DFT results

Within r2SCAN on HSE06 geometries, a pair made of a Lu substitutional on Hf and a F substitutional on O in monoclinic HfO2 in P21/c (charge +1, spin 1/2, on the O site with 3 Hf at a mean 2.08 Å, about C1 symmetry, nucleus: O with 3 Hf at 2.06 to 2.17 Å, 2.52 Å from the atom with the most spin) is found to have a ¹⁷O quadrupole coupling constant of -3.10 MHz and an atomic spin population (Voronoi partitioning) of 0.194 electrons.